Simulation summary

YOI/PtTe2 van der Waals heterostructure; r2SCAN+rVV10 with HSE06 band edges; conduction-band offset (YOI minus PtTe2) 1.42 eV
MgAl2S4/MoSe2 van der Waals heterostructure; r2SCAN+rVV10 with HSE06 band edges; conduction-band offset (MgAl2S4 minus MoSe2) 0.891 eV
PbO/In2Se3-down van der Waals heterostructure; r2SCAN+rVV10 with HSE06 band edges; conduction-band offset (PbO minus In2Se3-down) 2.07 eV
PdS2/ZrS2 van der Waals heterostructure; r2SCAN+rVV10 with HSE06 band edges; conduction-band offset (PdS2 minus ZrS2) 0.949 eV
ZnPS3/MoSeTe van der Waals heterostructure; r2SCAN+rVV10 with HSE06 band edges; conduction-band offset (ZnPS3 minus MoSeTe) 0.0218 eV
CaFI on BiClTe; r2SCAN+rVV10 with HSE06 band edges; conduction-band offset (CaFI minus BiClTe) 2.62 eV
MoTeS on HfNI; r2SCAN+rVV10 with HSE06 band edges; conduction-band offset (MoTeS minus HfNI) -0.858 eV
SnO/GaGeTe van der Waals heterostructure; r2SCAN+rVV10 with HSE06 band edges; conduction-band offset (SnO minus GaGeTe) 1.58 eV